DFT results

gaseous SbMe2, name: dimethylantimony; ωB97X-D3(BJ); charge on the Sb atom from Hirshfeld population analysis (HPA) 0.20 e; net charge on each methyl ligand from Hirshfeld population analysis -0.10 e; spin population (Hirshfeld) of the antimony atom 0.89; Hirshfeld spin population of each methyl group bound to the central atom 0.06
gaseous SbMe2(NHMe)⁻, doublet, anion of: dimethyl(methylamido)antimony; ωB97X-D3(BJ) (remark: the ion is at best metastable); charge on the Sb atom from Hirshfeld population analysis (HPA) -0.04 e; least positive methyl ligand charge (Hirshfeld) -0.31 e; highest Hirshfeld charge on any one methyl ligand -0.22 e; Hirshfeld charge on the methylamido ligand -0.43 e; spin population (Hirshfeld) of the antimony atom 0.58; min. Hirshfeld spin on one Me ligand 0.03